DFT results

Within r2SCAN+rVV10, SrCaCr2O4 (P4/mmm) is found to have a shear modulus of 90 GPa and a Young's modulus of 219 GPa.
Al<sub>2</sub>CrFeO<sub>6</sub> (Pc) was studied in r2SCAN+U, where its shear modulus equals 131.2 GPa and its Young's modulus equals 332 GPa.
Within PBE, B<sub>6</sub>Cr<sub>2</sub>Nd (Immm) is found to have a shear modulus of 180 GPa and a Young's modulus of 430 GPa.
Within r2SCAN, CaCoSi (P4/nmm) is found to have a shear modulus of 46 GPa and a Young's modulus of 111 GPa.
Within r2SCAN, Cu<sub>4</sub>Zn<sub>3</sub> (C2/m) is found to have a shear modulus of 40 GPa and a Young's modulus of 108 GPa.
Within r2SCAN, Cu<sub>5</sub>InTi<sub>2</sub> (P4/mmm) is found to have a shear modulus of 34 GPa and a Young's modulus of 95 GPa.
C<sub>5</sub>ScV<sub>4</sub> (R-3m) was studied in r2SCAN, where its shear modulus equals 202 GPa and its Young's modulus equals 490 GPa.
ZnNi2F6 (P-31m) was studied in r2SCAN+rVV10, where its shear modulus equals 44 GPa and its Young's modulus equals 118 GPa.